Task: estimate the harmonic transition-state theory on RPBE//rev-vdW-DF2 result for the reaction Mo(C6H6)2* → Mo(cyclo[CCHCHCHCHCH])(C6H6)* + H* on Mo(321) precovered with 10.8 H per nm² (cell cross-section 1.67 nm^2) (remark: an adsorbate's ring lies on the surface, and has nearly left its metal; may be too fast, as any rise to the separated fragments isn't counted).
Answer: log10 of the forward rate constant in s⁻¹ at 200 °C 6.0, log10 of the forward rate constant in s⁻¹ at 300 °C 7.2 and log10 of the forward rate constant in s⁻¹ at 400 °C 8.0

Q: What does harmonic transition-state theory on rev-vdW-DF2 give for the reaction CH4* → CH3* + H* on Al/Co-terminated CoAl(110) precovered with 6.6 Al(CH3) per nm² (0.91 nm² cell) (remark: this method missed its lab check on clean surfaces' barriers; the barrier may be too high, as the path starts above the reactants' lowest state)?
A: The log10 of the forward rate constant in s⁻¹ at 200 °C is -2.6, the log10 of the forward rate constant in s⁻¹ at 300 °C is -0.4, the log10 of the forward rate constant in s⁻¹ at 400 °C is 1.2 and the log10 of the reactive sticking coefficient at 300 °C, neglecting site blocking by the layer is -12.1.

Task: estimate the harmonic transition-state theory on optB88-vdW//rev-vdW-DF2 result for the step AlH3I* + ZrI3* → ZrHI3* + AlH2I* on ZrAl3(110) (D0_23 structure, Al-terminated) (remark: the same calculation in rev-vdW-DF2 missed its lab check on barriers).
Answer: lg(kf/s⁻¹) at 200 °C, site-normalised, unit coverages 11.0, lg(kf/s⁻¹) at 300 °C, site-normalised, unit coverages 11.4, lg(kf/s⁻¹) at 400 °C, site-normalised, unit coverages 11.6 and base-10 logarithm of the per-site reverse rate constant in s⁻¹ at 300 °C and unit coverages 6.1

Task: estimate the harmonic transition-state theory on RPBE//rev-vdW-DF2 result for the reaction Ru(cyclo[CH2CHCHCHCHCH])* → Ru* + cyclo[CH2CHCHCHCHCH]* on Ru(0001) precovered with 3.9 CO per nm² (cell cross-section 1.02 nm^2) (remark: DFT didn't follow the whole path).
Answer: log10 of the forward rate constant in s⁻¹ at 200 °C -5.1, log10 of the forward rate constant in s⁻¹ at 300 °C -2.2, log10 of the forward rate constant in s⁻¹ at 400 °C -0.1 and base-10 logarithm of the per-site reverse rate constant in s⁻¹ at 300 °C and unit coverages 1.5

Q: What does harmonic transition-state theory on rev-vdW-DF2 give for the reaction CH3OH* → CH3O* + H* on Rh(111) precovered with 1.9 (Cp) per nm² (1.57 nm² cell) (remark: this method missed its lab check on clean surfaces' barriers)?
A: The log10 of the forward rate constant in s⁻¹ at 200 °C is 6.5, the log10 of the forward rate constant in s⁻¹ at 300 °C is 7.4, the log10 of the forward rate constant in s⁻¹ at 400 °C is 8.0 and the base-10 logarithm of the per-site reverse rate constant in s⁻¹ at 300 °C and unit coverages is 6.9.

Q: What does harmonic transition-state theory on RPBE//rev-vdW-DF2 give for Pt(CH3)2(CO)* dissociation into Pt(CH3)2* and CO* on Pt(111)?
A: The log10 of the forward rate constant in s⁻¹ at 200 °C is 9.7, the log10 of the forward rate constant in s⁻¹ at 300 °C is 10.2, the log10 of the forward rate constant in s⁻¹ at 400 °C is 10.6 and the base-10 logarithm of the per-site reverse rate constant in s⁻¹ at 300 °C and unit coverages is 7.0.

Q: What does harmonic transition-state theory on rev-vdW-DF2 give for the reaction cyclo[CH(SiH)CHCHCHCH]* → (Cp)* + SiH* on Si-terminated HfSi(210) (axes b < c < a) (remark: this method missed its lab check on barriers)?
A: The log10 of the forward rate constant in s⁻¹ at 200 °C is 7.7, the log10 of the forward rate constant in s⁻¹ at 300 °C is 8.7, the log10 of the forward rate constant in s⁻¹ at 400 °C is 9.4 and the base-10 logarithm of the per-site reverse rate constant in s⁻¹ at 300 °C and unit coverages is 5.2.

Q: What does harmonic transition-state theory on optB88-vdW//rev-vdW-DF2 give for TaF5* → TaF4* + F* on the Al-terminated Al3Ta(110) surface with 7.2 CH3/nm² preadsorbed (cell cross-section 1.4 nm^2) (remark: the same calculation in rev-vdW-DF2 missed its lab check on clean surfaces' barriers; an adsorbed state may be short-lived; the layer has a lower arrangement that the search missed; the saddle has no imaginary mode on a rigid slab; the layer rearranges into a lower form than its reference; may be too fast, as any rise to the separated fragments isn't counted)?
A: The log10 of the forward rate constant in s⁻¹ at 200 °C is 9.4, the log10 of the forward rate constant in s⁻¹ at 300 °C is 10.0 and the log10 of the forward rate constant in s⁻¹ at 400 °C is 10.4.

Task: estimate the harmonic transition-state theory on RPBE//rev-vdW-DF2 result for TaI5* dissociation into TaI4* and I* on Si-terminated TaSi2(10-12) with 7.9 preadsorbed Cl atoms per nm² (cell cross-section 1.53 nm^2) (remark: the surface itself rearranges; the layer rearranges into a lower form than its reference; an adsorbed state may be short-lived; counts from the reactant's rearranged layer; the top may be too high, as its layer is in a higher form than the reactant's; may include a further rebuilding of the surface; only an estimate, as no saddle converged; may be too fast, as any rise to the separated fragments isn't counted; the reactant is unbound in this method, so this means little).
Answer: log10 of the forward rate constant in s⁻¹ at 200 °C 2.1, log10 of the forward rate constant in s⁻¹ at 300 °C 3.9 and log10 of the forward rate constant in s⁻¹ at 400 °C 5.2

Q: What does harmonic transition-state theory on optB88-vdW//rev-vdW-DF2 give for the reaction Ta(cyclo[CCHCHCHCH])(CO)4* → Ta(CO)4* + cyclo[CCHCHCHCH]* on N-terminated ε-TaN(10-11) (remark: the same calculation in rev-vdW-DF2 missed its lab check on barriers; an adsorbate's ring lies on the surface, and has nearly left its metal)?
A: The log10 of the forward rate constant in s⁻¹ at 200 °C is 7.1, the log10 of the forward rate constant in s⁻¹ at 300 °C is 8.0 and the log10 of the forward rate constant in s⁻¹ at 400 °C is 8.7.

Task: estimate the harmonic transition-state theory on r²SCAN+rVV10//rev-vdW-DF2 result for the reaction Ir(MeCp)(cod)* → Ir(cod)* + (MeCp)* on Ir(211) precovered with 1.1 (MeCp) per nm² (1.82 nm² cell, cod: 1,5-cyclooctadiene) (remark: the same calculation in rev-vdW-DF2 missed its lab check on clean surfaces' barriers; an adsorbate's ring lies on the surface, and has nearly left its metal; may be too fast, as any rise to the separated fragments isn't counted).
Answer: log10 of the forward rate constant in s⁻¹ at 200 °C 12.5, log10 of the forward rate constant in s⁻¹ at 300 °C 12.6 and log10 of the forward rate constant in s⁻¹ at 400 °C 12.6

Task: estimate the harmonic transition-state theory on r²SCAN+rVV10//rev-vdW-DF2 result for dissociation of adsorbed SiI3OC(CH3)(CHC(CH3)(O)) into adsorbed SiI2OC(CH3)(CHC(CH3)(O)) and an adsorbed I atom on the Co/Si-terminated (110) surface of CoSi2 (remark: the same calculation in rev-vdW-DF2 missed its lab check on barriers; a lower, chelated state may have been missed; the saddle has no imaginary mode on a rigid slab).
Answer: log10 of the forward rate constant in s⁻¹ at 200 °C 8.4, log10 of the forward rate constant in s⁻¹ at 300 °C 9.1 and log10 of the forward rate constant in s⁻¹ at 400 °C 9.7

Task: estimate the harmonic transition-state theory on RPBE//rev-vdW-DF2 result for the decomposition of AlH(CH3)2* to AlH(CH3)* + CH3* on CH3-covered Al/Sc-terminated Al3Sc(111) at 8.6 CH3/nm² (cell cross-section 1.16 nm^2).
Answer: log10 of the forward rate constant in s⁻¹ at 200 °C -15.4, log10 of the forward rate constant in s⁻¹ at 300 °C -10.9, log10 of the forward rate constant in s⁻¹ at 400 °C -7.8 and log10 of the reactive sticking coefficient at 300 °C, neglecting site blocking by the layer -28.5

Task: estimate the harmonic transition-state theory on optB88-vdW//rev-vdW-DF2 result for the decomposition of Ni(PF3)4* to Ni(PF3)3* + PF3* on PF3-covered Ni/Si-terminated NiSi(111) at 1.9 PF3/nm² (cell cross-section 1.54 nm^2) (remark: the same calculation in rev-vdW-DF2 missed its lab check on clean surfaces' barriers; may be too fast, as any rise to the separated fragments isn't counted).
Answer: log10 of the forward rate constant in s⁻¹ at 200 °C 0.8, log10 of the forward rate constant in s⁻¹ at 300 °C 2.7, log10 of the forward rate constant in s⁻¹ at 400 °C 4.0 and log10 of the reactive sticking coefficient at 300 °C, neglecting site blocking by the layer -6.4

Q: What does harmonic transition-state theory on r²SCAN+rVV10//rev-vdW-DF2 give for the surface reaction MoO2Br2(ad) → MoOBr2(ad) + O(ad) on the Si termination of tetragonal MoSi2(112) in the presence of preadsorbed Si (16.9 atoms per nm²) (cell cross-section 1.24 nm^2) (remark: the same calculation in rev-vdW-DF2 missed its lab check on clean surfaces' barriers; the surface itself rearranges; the layer rearranges into a lower form than its reference; the layer has a lower arrangement that the search missed; the barrier may be too high, as the path starts above the reactants' lowest state; counts from the reactant's rearranged layer; the top may be too high, as its layer is in a higher form than the reactant's; may be too fast, as any rise to the separated fragments isn't counted)?
A: The log10 of the forward rate constant in s⁻¹ at 200 °C is 5.8, the log10 of the forward rate constant in s⁻¹ at 300 °C is 7.0 and the log10 of the forward rate constant in s⁻¹ at 400 °C is 7.8.

Task: estimate the harmonic transition-state theory on optB88-vdW//rev-vdW-DF2 result for the reaction Cu(dmap)* → Cu(CH3N(CH2)CH2CH(CH3)O)* + H* on Al/Cu-terminated θ-CuAl2(101) (dmap: 1-dimethylamino-2-propoxide) (remark: the same calculation in rev-vdW-DF2 missed its lab check on barriers).
Answer: log10 of the forward rate constant in s⁻¹ at 200 °C -4.9, log10 of the forward rate constant in s⁻¹ at 300 °C -1.6 and log10 of the forward rate constant in s⁻¹ at 400 °C 0.7

Q: What does harmonic transition-state theory on r²SCAN+rVV10//rev-vdW-DF2 give for the reaction Ti(Cp)* → Ti(cyclo[CCHCHCHCH])* + H* on Si/Ti-terminated Ti5Si3(0001) (remark: the same calculation in rev-vdW-DF2 missed its lab check on barriers; run without spin, with rev-vdW-DF2's change with spin added)?
A: The log10 of the forward rate constant in s⁻¹ at 200 °C is 5.1, the log10 of the forward rate constant in s⁻¹ at 300 °C is 6.4 and the log10 of the forward rate constant in s⁻¹ at 400 °C is 7.3.

Q: What does harmonic transition-state theory on optB88-vdW//rev-vdW-DF2 give for the reaction Al(CH3)2Cl* → Al(CH3)2* + Cl* on Al/Ni-terminated NiAl(110) precovered with 1.2 iPr-amd per nm² (1.64 nm² cell, iPr-amd: N,N'-diisopropylacetamidinate) (remark: the same calculation in rev-vdW-DF2 missed its lab check on clean surfaces' barriers; may be too fast, as any rise to the separated fragments isn't counted)?
A: The log10 of the forward rate constant in s⁻¹ at 200 °C is 8.1, the log10 of the forward rate constant in s⁻¹ at 300 °C is 9.0, the log10 of the forward rate constant in s⁻¹ at 400 °C is 9.5 and the log10 of the reactive sticking coefficient at 300 °C, neglecting site blocking by the layer is -1.2.

Task: estimate the harmonic transition-state theory on r²SCAN+rVV10//rev-vdW-DF2 result for the elementary step AlH2F* → AlHF* + H* at the Al/Ru-terminated (110) surface of RuAl (remark: the same calculation in rev-vdW-DF2 missed its lab check on barriers; the slab's lower magnetic state isn't used).
Answer: log10 of the forward rate constant in s⁻¹ at 200 °C 12.5, log10 of the forward rate constant in s⁻¹ at 300 °C 12.6, log10 of the forward rate constant in s⁻¹ at 400 °C 12.7 and log10 γ at 300 °C, γ = reaction probability per gas-surface collision 0.0

Task: estimate the harmonic transition-state theory on rev-vdW-DF2 result for the reaction HfHCpN* → HfCpN* + H* on Hf/N-terminated HfN(100) (remark: this method missed its lab check on barriers).
Answer: log10 of the forward rate constant in s⁻¹ at 200 °C -0.2, log10 of the forward rate constant in s⁻¹ at 300 °C 2.2, log10 of the forward rate constant in s⁻¹ at 400 °C 3.9 and base-10 logarithm of the per-site reverse rate constant in s⁻¹ at 300 °C and unit coverages 9.2

Task: estimate the harmonic transition-state theory on RPBE//rev-vdW-DF2 result for the reaction SiH* → H* + Si* on Si-terminated Mo3Si(110) precovered with 14.8 Si per nm² (cell cross-section 1.35 nm^2) (remark: an adsorbed state may be short-lived; the layer has a lower arrangement that the search missed).
Answer: log10 of the forward rate constant in s⁻¹ at 200 °C 6.4, log10 of the forward rate constant in s⁻¹ at 300 °C 7.6 and log10 of the forward rate constant in s⁻¹ at 400 °C 8.5

Q: What does harmonic transition-state theory on RPBE//rev-vdW-DF2 give for the reaction Ni(tmeda)* → Ni* + tmeda* on Si-terminated NiSi2(111) precovered with 5.2 Cl per nm² (1.15 nm² cell, tmeda: tetramethylethylenediamine)?
A: The log10 of the forward rate constant in s⁻¹ at 200 °C is 6.2, the log10 of the forward rate constant in s⁻¹ at 300 °C is 7.3, the log10 of the forward rate constant in s⁻¹ at 400 °C is 8.1 and the base-10 logarithm of the per-site reverse rate constant in s⁻¹ at 300 °C and unit coverages is 13.1.

Task: estimate the harmonic transition-state theory on optB88-vdW//rev-vdW-DF2 result for the reaction H2* + Cl* → HCl* + H* on Si-terminated C54-TiSi2(111) precovered with 10.3 Cl per nm² (cell cross-section 1.36 nm^2) (remark: the same calculation in rev-vdW-DF2 missed its lab check on clean surfaces' barriers; the surface itself rearranges; the layer rearranges into a lower form than its reference; an adsorbed state may be short-lived; the layer has a lower arrangement that the search missed; the barrier may be far too high, as the path may not begin at the reactant's lowest pose; may include a further rebuilding of the surface; a lower path, on which other bonds change too, may exist).
Answer: lg(kf/s⁻¹) at 200 °C, site-normalised, unit coverages -7.7, lg(kf/s⁻¹) at 300 °C, site-normalised, unit coverages -4.8, lg(kf/s⁻¹) at 400 °C, site-normalised, unit coverages -2.7 and base-10 logarithm of the per-site reverse rate constant in s⁻¹ at 300 °C and unit coverages -0.9

Task: estimate the harmonic transition-state theory on optB88-vdW//rev-vdW-DF2 result for the CHCHCCHC* → CHCHCCC* + H* step on the (001) face of Al/Cu-terminated η2-CuAl, indexed with b < c < a (remark: the same calculation in rev-vdW-DF2 missed its lab check on barriers).
Answer: log10 of the forward rate constant in s⁻¹ at 200 °C -0.8, log10 of the forward rate constant in s⁻¹ at 300 °C 1.7, log10 of the forward rate constant in s⁻¹ at 400 °C 3.5 and base-10 logarithm of the per-site reverse rate constant in s⁻¹ at 300 °C and unit coverages 2.9

Q: What does harmonic transition-state theory on rev-vdW-DF2 give for the reaction (Cp)* → CHCHCHCHCH* on Al-terminated Ni2Al3(10-11) (remark: this method missed its lab check on barriers)?
A: The log10 of the forward rate constant in s⁻¹ at 200 °C is -3.3, the log10 of the forward rate constant in s⁻¹ at 300 °C is -0.3, the log10 of the forward rate constant in s⁻¹ at 400 °C is 1.7 and the log10 of the reverse rate coefficient in s⁻¹ at 300 °C is 1.1.

Q: What does harmonic transition-state theory on optB88-vdW//rev-vdW-DF2 give for Si3H8* → SiH3SiH2* + SiH3* on NbSi2(10-12) with Si termination and a CH3 precoverage of 7.8 per nm² (cell cross-section 1.53 nm^2) (remark: the same calculation in rev-vdW-DF2 missed its lab check on clean surfaces' barriers; the surface itself rearranges; it may split as it lands; the saddle has no imaginary mode on a rigid slab; the layer rearranges into a higher form than its reference, and a lower one may exist; may include a further rebuilding of the surface; further bonds break past the saddle)?
A: The log10 of the forward rate constant in s⁻¹ at 200 °C is -4.4, the log10 of the forward rate constant in s⁻¹ at 300 °C is -1.9 and the log10 of the forward rate constant in s⁻¹ at 400 °C is -0.2.

Q: What does harmonic transition-state theory on RPBE//rev-vdW-DF2 give for bromine transfer from SiBr3Cl* to the Sc/Si-terminated ScSi(010) surface (c < a < b axis convention) to give SiBr2Cl* and Br* (remark: it probably has a faster way to split; the saddle is mainly another motion than the bond's breaking)?
A: The log10 of the forward rate constant in s⁻¹ at 200 °C is 12.3, the log10 of the forward rate constant in s⁻¹ at 300 °C is 12.3, the log10 of the forward rate constant in s⁻¹ at 400 °C is 12.3, the base-10 logarithm of the per-site reverse rate constant in s⁻¹ at 300 °C and unit coverages is -1.0 and the log10 γ at 300 °C, γ = reaction probability per gas-surface collision is 0.0.

Q: What does harmonic transition-state theory on RPBE//rev-vdW-DF2 give for the reaction Ti(N(CH3)2)3(Cp)* → Ti(N(CH3)2)3* + (Cp)* on N/Ti-terminated TiN(100) (remark: the saddle is mainly another motion than the bond's breaking; the reactant is unbound in this method, so this means little)?
A: The log10 of the forward rate constant in s⁻¹ at 200 °C is 8.7, the log10 of the forward rate constant in s⁻¹ at 300 °C is 9.6 and the log10 of the forward rate constant in s⁻¹ at 400 °C is 10.2.

Task: estimate the harmonic transition-state theory on r²SCAN+rVV10//rev-vdW-DF2 result for the reaction Zr(cyclo[CCHCHCHCH])(CH3)2(Cp)* → Zr(CH3)2(Cp)* + cyclo[CCHCHCHCH]* on Si-terminated ZrSi2(021) (axes c < a < b) (remark: the same calculation in rev-vdW-DF2 missed its lab check on barriers; the path may rise further; only an estimate, as no saddle converged).
Answer: log10 of the forward rate constant in s⁻¹ at 200 °C -1.6, log10 of the forward rate constant in s⁻¹ at 300 °C 1.1, log10 of the forward rate constant in s⁻¹ at 400 °C 3.0 and base-10 logarithm of the per-site reverse rate constant in s⁻¹ at 300 °C and unit coverages -0.4